Computed values

titanium palladium phosphide (Ti<sub>5</sub>Pd<sub>4</sub>P<sub>4</sub>) [I4/m] was studied in r²SCAN, where its average atomic basin volume of titanium from Bader analysis equals 10.6 Å^3, its average atomic basin volume of palladium from Bader analysis equals 16.2 Å^3 and its average atomic basin volume of phosphorus from Bader analysis equals 17.6 Å^3.

Within r2SCAN+rVV10, ordered Ge<sub>0.75</sub>Si<sub>0.25</sub>Te [Pmn2<sub>1</sub>] is found to have an average atomic basin volume of germanium from Bader analysis of 20.3 Å^3, an average atomic basin volume of silicon from Bader analysis of 19.6 Å^3 and an average atomic basin volume of tellurium from Bader analysis of 32.2 Å^3.

A-site-ordered perovskite Cu<sub>3</sub>NaO<sub>12</sub>Ru<sub>4</sub> was studied in r2SCAN+U, where its average atomic basin volume of sodium from Bader analysis equals 7.7 Å^3, its average atomic basin volume of copper from Bader analysis equals 9.2 Å^3, its average atomic basin volume of ruthenium from Bader analysis equals 10.3 Å^3 and its average atomic basin volume of oxygen from Bader analysis equals 10.5 Å^3.

Na3Tl4AgI8 [R-3m] was studied in r2SCAN+rVV10, where its average atomic basin volume of sodium from Bader analysis equals 10.2 Å^3, its average atomic basin volume of thallium from Bader analysis equals 33.3 Å^3, its average atomic basin volume of silver from Bader analysis equals 22.2 Å^3 and its average atomic basin volume of iodine from Bader analysis equals 49.5 Å^3.

Within r²SCAN, CaMg<sub>2</sub>Zn<sub>2</sub>Sn<sub>2</sub> intermetallic [R-3m] is found to have an average atomic basin volume of calcium from Bader analysis of 16.2 Å^3, an average atomic basin volume of magnesium from Bader analysis of 6.7 Å^3, an average atomic basin volume of zinc from Bader analysis of 22.3 Å^3 and an average atomic basin volume of tin from Bader analysis of 41.6 Å^3.

MgPd6Au2 [C2/m] was studied in r²SCAN, where its average atomic basin volume of magnesium from Bader analysis equals 5.4 Å^3, its average atomic basin volume of palladium from Bader analysis equals 16.2 Å^3 and its average atomic basin volume of gold from Bader analysis equals 18.9 Å^3.

Within r²SCAN, CdPa4O10 [I4/m] is found to have an average atomic basin volume of cadmium from Bader analysis of 13.7 Å^3, an average atomic basin volume of protactinium from Bader analysis of 15.6 Å^3 and an average atomic basin volume of oxygen from Bader analysis of 12.3 Å^3.

Cr2Ti6O15 [P-1] was studied in r2SCAN+U, where its average atomic basin volume of chromium from Bader analysis equals 7.7 Å^3, its average atomic basin volume of titanium from Bader analysis equals 6.8 Å^3 and its average atomic basin volume of oxygen from Bader analysis equals 12.1 Å^3.

strontium scandium palladium antimonide (Sr<sub>2</sub>ScPd<sub>3</sub>Sb<sub>4</sub>) [P-4m2] was studied in r²SCAN, where its average atomic basin volume of strontium from Bader analysis equals 20.0 Å^3, its average atomic basin volume of scandium from Bader analysis equals 12.7 Å^3, its average atomic basin volume of palladium from Bader analysis equals 24.0 Å^3 and its average atomic basin volume of antimony from Bader analysis equals 30.1 Å^3.

Within r²SCAN, V<sub>4</sub>Rh<sub>2</sub>Pt<sub>3</sub> intermetallic [C2/m] is found to have an average atomic basin volume of vanadium from Bader analysis of 10.1 Å^3, an average atomic basin volume of rhodium from Bader analysis of 15.5 Å^3 and an average atomic basin volume of platinum from Bader analysis of 18.9 Å^3.

Within r2SCAN+rVV10, rubidium gadolinium copper telluride (RbGdCuTe<sub>3</sub>) [Cmcm] is found to have an average atomic basin volume of rubidium from Bader analysis of 28.5 Å^3, an average atomic basin volume of gadolinium from Bader analysis of 18.1 Å^3, an average atomic basin volume of copper from Bader analysis of 16.4 Å^3 and an average atomic basin volume of tellurium from Bader analysis of 44.5 Å^3.

Ni<sub>3</sub>O<sub>16</sub>P<sub>4</sub>Ti [Pm] was studied in r2SCAN+U, where its average atomic basin volume of nickel from Bader analysis equals 8.5 Å^3, its average atomic basin volume of titanium from Bader analysis equals 7.0 Å^3, its average atomic basin volume of phosphorus from Bader analysis equals 2.8 Å^3 and its average atomic basin volume of oxygen from Bader analysis equals 13.7 Å^3.

Within r2SCAN+U, potassium sodium manganese oxide (K<sub>2</sub>NaMnO<sub>4</sub>) [Fddd] is found to have an average atomic basin volume of potassium from Bader analysis of 19.4 Å^3, an average atomic basin volume of sodium from Bader analysis of 8.3 Å^3, an average atomic basin volume of manganese from Bader analysis of 7.7 Å^3 and an average atomic basin volume of oxygen from Bader analysis of 17.4 Å^3.

Zr<sub>2</sub>MnFe<sub>3</sub> intermetallic [R-3m] was studied in r²SCAN, where its average atomic basin volume of zirconium from Bader analysis equals 14.8 Å^3, its average atomic basin volume of manganese from Bader analysis equals 14.8 Å^3 and its average atomic basin volume of iron from Bader analysis equals 15.4 Å^3.

Li3US4 [I4/mmm] was studied in r²SCAN, where its average atomic basin volume of lithium from Bader analysis equals 3.7 Å^3, its average atomic basin volume of uranium from Bader analysis equals 18.1 Å^3 and its average atomic basin volume of sulfur from Bader analysis equals 30.1 Å^3.

Ba<sub>2</sub>RhGa<sub>2</sub> intermetallic [C2/m] was studied in r²SCAN, where its average atomic basin volume of barium from Bader analysis equals 30.6 Å^3, its average atomic basin volume of rhodium from Bader analysis equals 26.9 Å^3 and its average atomic basin volume of gallium from Bader analysis equals 28.0 Å^3.

Rb3AuBi2 [C2/c] was studied in r2SCAN+rVV10, where its average atomic basin volume of rubidium from Bader analysis equals 30.5 Å^3, its average atomic basin volume of gold from Bader analysis equals 38.2 Å^3 and its average atomic basin volume of bismuth from Bader analysis equals 52.6 Å^3.

BaSr2SiO [P4/mmm] was studied in r2SCAN+rVV10, where its average atomic basin volume of barium from Bader analysis equals 27.1 Å^3, its average atomic basin volume of strontium from Bader analysis equals 20.7 Å^3, its average atomic basin volume of silicon from Bader analysis equals 51.1 Å^3 and its average atomic basin volume of oxygen from Bader analysis equals 15.6 Å^3.

Within r²SCAN, magnesium nickel iridium silicide (Mg<sub>2</sub>NiIr<sub>3</sub>Si<sub>4</sub>) [P-4m2] is found to have an average atomic basin volume of magnesium from Bader analysis of 6.1 Å^3, an average atomic basin volume of nickel from Bader analysis of 13.1 Å^3, an average atomic basin volume of iridium from Bader analysis of 27.4 Å^3 and an average atomic basin volume of silicon from Bader analysis of 10.9 Å^3.

barium zirconium tantalum sulfide (Ba<sub>2</sub>ZrTaS<sub>6</sub>) [R-3m] was studied in r²SCAN, where its average atomic basin volume of barium from Bader analysis equals 27.4 Å^3, its average atomic basin volume of zirconium from Bader analysis equals 12.2 Å^3, its average atomic basin volume of tantalum from Bader analysis equals 12.0 Å^3 and its average atomic basin volume of sulfur from Bader analysis equals 27.7 Å^3.

Y2Ga5Al [I4/mmm] was studied in r²SCAN, where its average atomic basin volume of yttrium from Bader analysis equals 15.2 Å^3, its average atomic basin volume of gallium from Bader analysis equals 20.8 Å^3 and its average atomic basin volume of aluminum from Bader analysis equals 18.4 Å^3.

B2 rhodium aluminide [Pm-3m] was studied in r²SCAN, where its average atomic basin volume of rhodium from Bader analysis equals 21.4 Å^3 and its average atomic basin volume of aluminum from Bader analysis equals 5.0 Å^3.

Within r²SCAN, yttrium cobalt boride (YCo<sub>4</sub>B) [P6/mmm] is found to have an average atomic basin volume of yttrium from Bader analysis of 13.9 Å^3, an average atomic basin volume of cobalt from Bader analysis of 12.9 Å^3 and an average atomic basin volume of boron from Bader analysis of 8.4 Å^3.

Within r²SCAN, Ba<sub>2</sub>Cu<sub>6</sub>GaAl intermetallic [R-3m] is found to have an average atomic basin volume of barium from Bader analysis of 27.3 Å^3, an average atomic basin volume of copper from Bader analysis of 19.2 Å^3, an average atomic basin volume of gallium from Bader analysis of 21.6 Å^3 and an average atomic basin volume of aluminum from Bader analysis of 10.3 Å^3.

Within r²SCAN, LaAl3H12 [R-3m] is found to have an average atomic basin volume of lanthanum from Bader analysis of 19.5 Å^3, an average atomic basin volume of aluminum from Bader analysis of 4.9 Å^3 and an average atomic basin volume of hydrogen from Bader analysis of 11.9 Å^3.

Ga3AsS3 [Cm] was studied in r²SCAN, where its average atomic basin volume of gallium from Bader analysis equals 13.8 Å^3, its average atomic basin volume of arsenic from Bader analysis equals 27.9 Å^3 and its average atomic basin volume of sulfur from Bader analysis equals 29.5 Å^3.

Within r²SCAN, HfZrAu<sub>2</sub>Ga<sub>2</sub> intermetallic [P-6m2] is found to have an average atomic basin volume of hafnium from Bader analysis of 15.0 Å^3, an average atomic basin volume of zirconium from Bader analysis of 14.2 Å^3, an average atomic basin volume of gold from Bader analysis of 23.9 Å^3 and an average atomic basin volume of gallium from Bader analysis of 16.3 Å^3.

rubidium silver plutonium bromide (RbAgPuBr<sub>6</sub>) [P-31c] was studied in r2SCAN+U, where its average atomic basin volume of rubidium from Bader analysis equals 30.1 Å^3, its average atomic basin volume of silver from Bader analysis equals 20.3 Å^3, its average atomic basin volume of plutonium from Bader analysis equals 19.4 Å^3 and its average atomic basin volume of bromine from Bader analysis equals 40.7 Å^3.

tantalum nickel nitride (Ta<sub>4</sub>Ni<sub>2</sub>N) [Fd-3m] was studied in r²SCAN, where its average atomic basin volume of tantalum from Bader analysis equals 14.8 Å^3, its average atomic basin volume of nickel from Bader analysis equals 13.6 Å^3 and its average atomic basin volume of nitrogen from Bader analysis equals 9.8 Å^3.

C16H13FO3S [P-1] was studied in r2SCAN+rVV10, where its average atomic basin volume of carbon from Bader analysis equals 10.2 Å^3, its average atomic basin volume of hydrogen from Bader analysis equals 6.6 Å^3, its average atomic basin volume of oxygen from Bader analysis equals 17.2 Å^3, its average atomic basin volume of sulfur from Bader analysis equals 6.7 Å^3 and its average atomic basin volume of fluorine from Bader analysis equals 16.4 Å^3.

Within r2SCAN+rVV10, Y4SbTe2Se [P2/m] is found to have an average atomic basin volume of yttrium from Bader analysis of 16.9 Å^3, an average atomic basin volume of antimony from Bader analysis of 40.3 Å^3, an average atomic basin volume of tellurium from Bader analysis of 40.8 Å^3 and an average atomic basin volume of selenium from Bader analysis of 32.9 Å^3.

radium rhenium hydride (RaReH<sub>9</sub>) [P6<sub>3</sub>/mmc] was studied in r²SCAN, where its average atomic basin volume of radium from Bader analysis equals 30.1 Å^3, its average atomic basin volume of rhenium from Bader analysis equals 13.6 Å^3 and its average atomic basin volume of hydrogen from Bader analysis equals 8.6 Å^3.